Calculated properties

Q: What does DFT-PBEsol give for interstitial O in a stack of amorphous HfO2 between W(110) electrodes with 6.2 more O per nm² (1.3 Å from the electrode's outer plane at interface 1, 8.8×10¹³ per cm²) (remark: one site in one model; includes a wider rearrangement of the stack; not checked against measurements)?
A: The E_f(EF,electrode) relative to molecular O2 is -3.99 eV.

Q: What does DFT-r2SCAN give for an O atom (neighbours Ga at 1.86 Å (which has 4 O), Ga at 1.86 Å (3 O), Ga at 1.95 Å (5 O); 2.84 Å from the defect) at an O vacancy (charge +1; the missing O was bonded to 3 Ga; nearest metals Ga at 1.9 Å, Ga at 2.0 Å, Ga at 2.5 Å, In at 3.2 Å and Ga at 3.3 Å) in amorphous In-Ga mixed oxide with a molar In-to-Ga ratio of 1:2 (remark: a learned potential made the glass; it may ionize in a larger cell; this form is never the stable one in HSE06)?
A: The site-projected s spin magnetisation (PAW sphere) is 0.007 electrons and the atomic p spin population (PAW sphere) is 0.034 electrons.

Q: What does r2SCAN ΔSCF give for substitutional nitrogen paired with substitutional nitrogen in α-Ge (at the measured lattice, charge 0, atom: N with 3 Ge at 1.94 Å, part of the defect) (remark: such values missed their lab check; one k-point can split like atoms by about 0.3 eV)?
A: The N 1s XPS chemical shift vs. N on the Ge site (q = -1) is 0.47 eV, the initial-state N 1s binding-energy shift with respect to the N_Ge defect with charge -1 is 0.35 eV and the final-state relaxation contribution to the N 1s BE shift (reference: N on the Ge sublattice at charge -1) is 0.12 eV.

Task: estimate the PBEsol ΔSCF on r2SCAN+rVV10 geometries result for a Hf atom (in Cl3Hf; bonded to 3 Cl, and to 3 O of the surface) of the adsorbed product of the step O-H* + HfCl4 → O-HfCl3* + HCl on hydroxylated (1-102) surface of α-Al2O3 with OH coverages of 4.1 nm⁻² (terminal) and 4.1 nm⁻² (bridging) (areal coverage of 0.82 per square nanometer) (remark: its lab check passed, but had no case like this; its calibration, in a metal, may not carry over; the product may have lower forms; less sure for a transition metal in a compound).
Answer: Hf 4f7/2 core ionization energy (relative to the vacuum level of the surface with no adsorbate, calibrated using one experimental peak) 22.06 eV

Q: What does HSE06 + transition-state theory with a kT/h prefactor give for regular Si-O bonding site near the all-amorphous interface of SiO2 on InGaZnO4 (0.4 Å into the amorphous InGaZnO4 from interface 1, total charge 0, reaction: among the atoms of Si-O + a free H atom, a step that breaks In-O, In-O and Zn-O and forms In-O, Zn-O, Zn-O and O-H) (remark: one path at one site in one model; a more direct path may be much lower; not checked against measurements)?
A: The lg(kf/s⁻¹), ZPE-corrected, at 125 °C is 9.9 and the lg(kf/s⁻¹), ZPE-corrected, at 400 °C is 11.4.

Q: What does ωB97X-D3(BJ) give for gaseous IrClF5?
A: The net dipole moment is 1.96 D.

Task: estimate the r2SCAN + spin-orbit coupling + Boltzmann transport with a constant mean free path result for Y6Pt13Al4 in Im-3m (relaxed using the r2SCAN functional) (remark: the same calculation in r2SCAN missed its lab check).
Answer: normal Hall coefficient at 295 K (low field, negative for n-type conduction) 2.58 ×10⁻¹⁰ m³/C

Task: estimate the LAK on r2SCAN geometries result for an In atom (bonded to 5 O; 2.60 Å from the defect) at interstitial H (charge +1; as a hydroxyl; nearest metals In at 2.6 Å, In at 2.6 Å, In at 2.7 Å, Ga at 2.8 Å and Ga at 2.8 Å) in low-density a-InGaZnO4 model with ρ = 5.53 g·cm⁻³ (remark: such values missed their lab check, which had only other elements; a learned potential made the glass; includes a lasting rearrangement of the glass).
Answer: indium-115 quadrupolar coupling C_Q 248 MHz

Task: estimate the ωB97M-V//ωB97X-D3(BJ) result for gaseous InBr3(SMe2) (name: tribromo(dimethyl sulfide)indium).
Answer: proportion of In 5s character in the extra electron's orbital in the optimised anion structure 42 %, proportion of Br 4p character in the extra electron's orbital in the optimised anion structure 40 %, proportion of In 5p character in the extra electron's orbital in the optimised anion structure 12 %, fraction of the relaxed anion's excess-electron orbital outside the occupied free-atom shells 4 % and root-mean-square radius of the excess electron's orbital at the optimized anion geometry 2.5 Å

Task: estimate the optB88-vdW//r2SCAN+rVV10 result for the reaction O-H* + Ti(NMe2)4 → O-Ti(NMe2)3* + HNMe2 (Ti(NMe2)4 = tetrakis(dimethylamido)titanium) at a full inhibitor layer of butanethiol (bound by BuSH + OH* → C4H9S* + H2O; 2.7 per nm²), less one molecule per cell, on a-TiO2 slab with 4.1 surface OH per nm² (1.46 nm² supercell) (remark: not checked against measurements; one patch of a glass that a learned potential made).
Answer: ΔETS (vs. separated reactants) -1.36 eV, Ea from the adsorbed state 0.32 eV, ΔEr for forming the adsorbed products from the non-interacting reactants -2.35 eV and energy of the separated products relative to the separated reactants -1.70 eV

Q: What does one-shot HSE06 on r2SCAN+rVV10 orbitals and geometries give for a free-standing (101) film of 5 cation layers cut from tetragonal (P42/nmc) HfO2 (indexed on a 3.6 × 3.6 × 5.2 Å cell, with 1 NH3 taken up on each face per 45 Å² cell) (remark: this method missed its lab check; it may have no barrier to the lower form; sensitive to the arrangement of H; only metastable; the k-mesh can miss a band edge)?
A: The bulk-referenced ionization potential (average of the two surfaces) is 7.00 eV.

Task: estimate the transition-state theory on ωB97M-V//PBE0-D3(BJ) result for the gas-phase reaction Ga(iPr-amd)3 + H2O → Ga(OH)(iPr-amd)2 + HiPr-amd (iPr-amd: N,N'-diisopropylacetamidinato) (remark: not checked against measurements; the barrier from the reactants' complex may be much higher).
Answer: log10 of the reaction frequency per molecule (s⁻¹) in 100 Pa of co-reactant at 200 °C -1.9, log10 of the reaction frequency per molecule (s⁻¹) in 100 Pa of co-reactant at 300 °C -1.3 and log10 of the reaction frequency per molecule (s⁻¹) in 100 Pa of co-reactant at 400 °C -0.8